DFT results

According to optB88-vdW//rev-vdW-DF2, the surface step Si2H6* + Cl* ⟶ SiH3SiH2* + HCl* on C54-type TiSi2(111) terminated by Si (remark: the same calculation in rev-vdW-DF2 missed its lab check; only an estimate, as no saddle converged) has an Ea relative to separately adsorbed reactants of 1.06 eV. At the r2SCAN+rVV10//rev-vdW-DF2 level, the reaction NH3* + O* → NH2* + OH* on Ir(111) (remark: the same calculation in rev-vdW-DF2 missed its lab check) shows an Ea relative to separately adsorbed reactants of 1.13 eV. According to optB88-vdW//rev-vdW-DF2, the reaction CHCHCCH2O* + O* → CCHCCH2O* + OH* on the Ru(10-11) surface (remark: the same calculation in rev-vdW-DF2 missed its lab check) has an Ea relative to separately adsorbed reactants of 1.37 eV. At the rev-vdW-DF2 level, the reaction CH2CHCHCHCHCHCC* + O* → CHCHCHCHCHCHCC* + OH* on the Cu(111) surface (remark: this method missed its lab check) shows an Ea relative to separately adsorbed reactants of 0.93 eV. According to RPBE//rev-vdW-DF2, the reaction CH3CH2C(O)CCCHCHCH* + O* → CH3CH2C(O)CCCHCHC* + OH* on the Mo(321) surface has an Ea relative to separately adsorbed reactants of 1.28 eV. According to rev-vdW-DF2, the reaction RuCl4* + Si* → RuCl3* + SiCl* on Ru/Si-terminated CsCl-type RuSi(110) (remark: this method missed its lab check; the barrier may be too low, as DFT didn't follow the whole path) has an Ea relative to separately adsorbed reactants of 0.48 eV. According to rev-vdW-DF2, the reaction CCHCHCCHO* + O* → CCHCHCCO* + OH* on Rh(211) (remark: this method missed its lab check) has an Ea relative to separately adsorbed reactants of 1.49 eV. At the RPBE//rev-vdW-DF2 level, the reaction MoOCl4* + H* → MoOCl3* + HCl* on Si-terminated Mo3Si(110) (remark: the saddle is only one stage's, and another may be higher; DFT didn't follow the whole path) shows an Ea relative to separately adsorbed reactants of 0.85 eV. According to rev-vdW-DF2, the reaction CH3N(C)CH2CH(CH3)O* + O* → CH3N(C)CH2CH(CH2)O* + OH* on Ni(111) (remark: this method missed its lab check) has an Ea relative to separately adsorbed reactants of 1.90 eV. According to r2SCAN+rVV10//rev-vdW-DF2, the reaction Cu(hfac)2* + H* → Cu(hfac)* + Hhfac* on Al-terminated θ-CuAl2(001) (Hhfac: hexafluoroacetylacetone (enol), hfac: hexafluoroacetylacetonate) (remark: the same calculation in rev-vdW-DF2 missed its lab check) has an Ea relative to separately adsorbed reactants of 1.15 eV. According to optB88-vdW//rev-vdW-DF2, the reaction CH2* + O* → CH* + OH* on the W(110) surface (remark: the same calculation in rev-vdW-DF2 missed its lab check) has an Ea relative to separately adsorbed reactants of 1.24 eV. According to r2SCAN+rVV10//rev-vdW-DF2, the reaction TiCl* + H* → Ti* + HCl* on Al-terminated γ-TiAl(110) (remark: the same calculation in rev-vdW-DF2 missed its lab check; the energy of spin polarization is rev-vdW-DF2's; the slab's lower magnetic state isn't used; the top lies below the separated reactants or products) has an Ea relative to separately adsorbed reactants of 2.71 eV. According to optB88-vdW//rev-vdW-DF2, the AlH3 + ScBr3 → AlH3Br + ScBr2 reaction with all species adsorbed on Al/Sc-terminated Al3Sc(111) (remark: the same calculation in rev-vdW-DF2 missed its lab check; the saddle is only one stage's, and another may be higher; DFT didn't follow the whole path; the top lies below the separated reactants or products) has an Ea relative to separately adsorbed reactants of 0.57 eV. According to r2SCAN+rVV10//rev-vdW-DF2, the reaction HfCl4* + Si* → HfCl3* + SiCl* on Si-terminated HfSi(210) (axes b < c < a) (remark: the same calculation in rev-vdW-DF2 missed its lab check; the barrier may be too low, as DFT didn't follow the whole path) has an Ea relative to separately adsorbed reactants of 1.63 eV. At the rev-vdW-DF2 level, the reaction Al(CH3)2* + TiI4* → Al(CH3)2I* + TiI3* on the Al-terminated Al3Ti(110) surface (remark: this method missed its lab check; the saddle is only one stage's, and another may be higher; DFT didn't follow the whole path; further bonds break past the saddle) shows an Ea relative to separately adsorbed reactants of 0.20 eV. At the rev-vdW-DF2 level, the reaction CoCl2* + B* → CoCl* + BCl* on Co(0001) (remark: this method missed its lab check; the saddle is only one stage's, and another may be higher; a lower path, on which other bonds change too, may exist; DFT didn't follow the whole path) shows an Ea relative to separately adsorbed reactants of 0.41 eV. At the optB88-vdW//rev-vdW-DF2 level, the reaction of adsorbed NH with adsorbed O to give adsorbed OH and adsorbed N on the Si-terminated (111) surface of NiSi2 (remark: the same calculation in rev-vdW-DF2 missed its lab check; a lower minimum lies just before the saddle; the top lies below the separated reactants or products) shows an Ea relative to separately adsorbed reactants of -0.06 eV. According to r2SCAN+rVV10//rev-vdW-DF2, the reaction NH* + O* → OH* + N* on Si-terminated PtSi(011) (axes b < a < c) (remark: the same calculation in rev-vdW-DF2 missed its lab check; the surface itself rearranges; the barrier may be too low, as DFT didn't follow the whole path) has an Ea relative to separately adsorbed reactants of 1.26 eV. At the RPBE//rev-vdW-DF2 level, the reaction NH* + O* → OH* + N* on Mo/Si-terminated tetragonal MoSi2(110) shows an Ea relative to separately adsorbed reactants of 1.27 eV. According to r2SCAN+rVV10//rev-vdW-DF2, the surface reaction Al(N(CH3)2)3(ads) + RhF6(ads) → Al(N(CH3)2)3F(ads) + RhF5(ads) on Al/Rh-terminated RhAl(110) (remark: the same calculation in rev-vdW-DF2 missed its lab check; the path may rise further; a lower minimum lies just before the saddle; only an estimate, as no saddle converged; further bonds break past the saddle; the top lies below the separated reactants or products) has an Ea relative to separately adsorbed reactants of -1.41 eV. According to r2SCAN+rVV10//rev-vdW-DF2, the step Nb(CH3O)5* + H* → Nb(CH3O)4* + CH3OH* on NbSi2(10-12) with Si termination (remark: the same calculation in rev-vdW-DF2 missed its lab check; the barrier may be far too high, as the path may not begin at the reactant's lowest pose) has an Ea relative to separately adsorbed reactants of 1.55 eV. According to r2SCAN+rVV10//rev-vdW-DF2, the elementary step Mo(NH)Br* + H* → Mo(NH)* + HBr* on β-Mo2N(001) with mixed Mo/N termination (remark: the same calculation in rev-vdW-DF2 missed its lab check; probably too high; only an estimate, as no saddle converged; the top lies below the separated reactants or products) has an Ea relative to separately adsorbed reactants of 2.94 eV. At the r2SCAN+rVV10//rev-vdW-DF2 level, Si3H8_ads + Cl_ads → SiH3SiH2SiH2_ads + HCl_ads over IrSi(011) with Si termination (cell axes b < a < c) (remark: the same calculation in rev-vdW-DF2 missed its lab check; only an estimate, as no saddle converged; further bonds break past the saddle) shows an Ea relative to separately adsorbed reactants of 0.18 eV. At the rev-vdW-DF2 level, the reaction H2O* + O* → 2 OH* on Ni-terminated δ-Ni2Si(100) (axes b < a < c) (remark: this method missed its lab check) shows an Ea relative to separately adsorbed reactants of 0.33 eV.